With ωB97M-V//r2SCAN+rVV10, we obtain for an inhibitor layer of octylphosphonic acid (bound by OctPO3H2 + NH2* → PC8H18O3* + NH3) on amorphous Si3N4 film surface with NH2 and NH site densities of 4.3 and 4.3 nm⁻², respectively (1.16 nm² cell) (remark: r2SCAN+rVV10 missed its lab check on layers' densities and losses; one patch of a glass that a learned potential made; the slab has a lower form) a full-layer coverage, until sites run out or further molecules gain over 1.0 eV less than the first of 4.3 molecules per nm².

With HSE06-D3(BJ)//r2SCAN+rVV10, we obtain for an inhibitor layer of hexanethiol (bound by HexSH + OH* → C6H13S* + H2O) on amorphous Al2O3 with 7.2 OH per nm² (1.11 nm² cell) (remark: r2SCAN+rVV10 missed its lab check on layers' densities and losses; one patch of a glass that a learned potential made; the slab has a lower form) a full-layer coverage, until sites run out or further molecules gain over 0.5 eV less than the first of 4.5 molecules per nm².

With ωB97M-V//r2SCAN+rVV10, we obtain for an inhibitor layer of 1,2,4-triazole (bound by triazole + OH* → C2H2N3* + H2O) on amorphous SiO2 with 4.1 OH per nm² (1.45 nm² cell) (remark: r2SCAN+rVV10 missed its lab check on layers' densities and losses; one patch of a glass that a learned potential made; the full layer is unfavourable at 200 °C and 100 Pa; the slab has a lower form; this layer may not form) a full-layer coverage, until sites run out or further molecules gain over 0.7 eV less than the first of 3.4 molecules per nm².

With RPBE//r2SCAN+rVV10, we obtain for an inhibitor layer of bis(dimethylamino)dimethylsilane (bound by SiMe2(NMe2)2 + H* → SiC4H12N* + C2H7N) on TiN(111) terminated by a full O overlayer where the next N plane would sit, with one H per three O (1.62 nm² cell) (remark: r2SCAN+rVV10 missed its lab check on layers' densities and losses; sensitive to the site; some protons have moved; this layer may not form) a full-layer coverage, until sites run out or further molecules gain over 1.3 eV less than the first of 1.2 molecules per nm².

With RPBE//r2SCAN+rVV10, we obtain for an inhibitor layer of trimethoxy(propyl)silane (bound by Si(nPr)(OMe)3 → SiC6H15O3* + ½ H2) on clean Ru(0001) surface (1.57 nm² cell) (remark: r2SCAN+rVV10 missed its lab check on layers' densities and losses) a full-layer coverage, until sites run out or further molecules gain over 1.1 eV less than the first of 1.9 molecules per nm².

With optB88-vdW//r2SCAN+rVV10, we obtain for an inhibitor layer of chlorotrimethylsilane (bound by SiMe3Cl → SiC3H9* + Cl*) on clean Cu(111) surface (1.48 nm² cell) (remark: r2SCAN+rVV10 missed its lab check on layers' densities and losses; this layer may not form) a full-layer coverage, until sites run out or further molecules gain over 0.5 eV less than the first of 2.0 molecules per nm².

Calculations on an inhibitor layer of (dimethylamino)dimethyl(octyl)silane (bound by SiMe2(nOct)(NMe2) → SiC11H26N* + CH3*) on clean W(110) surface (1.48 nm² cell) with rev-vdW-DF2//r2SCAN+rVV10 (remark: r2SCAN+rVV10 missed its lab check on layers' densities and losses; this form may be reached only by further steps) yield a full-layer coverage, until sites run out or further molecules gain over 1.6 eV less than the first of 1.3 molecules per nm².

Calculations on an inhibitor layer of acetic acid (bound by AcOH + OH* → C2H3O2* + H2O) on amorphous HfO2 surface bearing 6.7 OH groups per nm² (1.19 nm² cell) with optB88-vdW//r2SCAN+rVV10 (remark: r2SCAN+rVV10 missed its lab check on layers' densities and losses; one patch of a glass that a learned potential made) yield a full-layer coverage, until sites run out or further molecules gain over 1.0 eV less than the first of 6.7 molecules per nm².

Calculations on an inhibitor layer of acetylacetone (enol) (bound by Hacac + OH* → C5H7O2* + H2O) on amorphous TiO2 surface bearing 4.1 OH groups per nm² (1.46 nm² cell) with ωB97M-V//r2SCAN+rVV10 (remark: r2SCAN+rVV10 missed its lab check on layers' densities and losses; one patch of a glass that a learned potential made; sensitive to the site) yield a full-layer coverage, until sites run out or further molecules gain over 1.0 eV less than the first of 2.0 molecules per nm².

Calculations on an inhibitor layer of aniline (bound by aniline + OH* → C6H6N* + H2O) on wurtzite CoO(0001) with 5.7 bridging OH per nm² (a model of native cobalt oxide) (1.40 nm² cell) with r2SCAN+rVV10 (remark: this method missed its lab check on layers' densities and losses) yield a full-layer coverage, until sites run out or further molecules gain over 0.5 eV less than the first of 3.6 molecules per nm².

Calculations on an inhibitor layer of 1,3-diisopropylimidazol-2-ylidene (bound by IiPr → C9H15N2* + ½ H2) on clean Mo(110) surface (1.54 nm² cell) with rev-vdW-DF2//r2SCAN+rVV10 (remark: r2SCAN+rVV10 missed its lab check on layers' densities and losses) yield a full-layer coverage, until sites run out or further molecules gain over 2.0 eV less than the first of 2.0 molecules per nm².

With RPBE//r2SCAN+rVV10, we obtain for an inhibitor layer of (dimethylamino)trimethylsilane (bound by SiMe3(NMe2) → SiC5H14N* + ½ H2) on clean Pt(111) surface (1.67 nm² cell) (remark: r2SCAN+rVV10 missed its lab check on layers' densities and losses) a full-layer coverage, until sites run out or further molecules gain over 0.8 eV less than the first of 1.8 molecules per nm².

With optB88-vdW//r2SCAN+rVV10, we obtain for an inhibitor layer of butanethiol (bound by BuSH + Cl* → C4H9S* + HCl) on Si(100) (2×1) reconstructed surface with every dimer atom capped by one Cl (1.18 nm² cell) (remark: r2SCAN+rVV10 missed its lab check on layers' densities and losses; the full layer is unfavourable at 200 °C and 100 Pa; this layer may not form) a full-layer coverage, until sites run out or further molecules gain over 0.5 eV less than the first of 6.8 molecules per nm².

Calculations on an inhibitor layer of (dimethylamino)trimethylsilane (bound by SiMe3(NMe2) + H* → SiC3H9* + C2H7N) on Si0.5Ge0.5(100)-(2×1), with one H on each dimer atom (1.22 nm² cell) with rev-vdW-DF2//r2SCAN+rVV10 (remark: r2SCAN+rVV10 missed its lab check on layers' densities and losses; this layer may not form) yield a full-layer coverage, until sites run out or further molecules gain over 0.5 eV less than the first of 2.4 molecules per nm².

Calculations on an inhibitor layer of (dimethylamino)trimethylsilane (bound by SiMe3(NMe2) + H* → SiC3H9* + C2H7N) on OH-covered Cu2O(100) (5.6 bridging OH per nm²), a model for native Cu oxide (1.43 nm² cell) with optB88-vdW//r2SCAN+rVV10 (remark: r2SCAN+rVV10 missed its lab check on layers' densities and losses) yield a full-layer coverage, until sites run out or further molecules gain over 0.5 eV less than the first of 2.8 molecules per nm².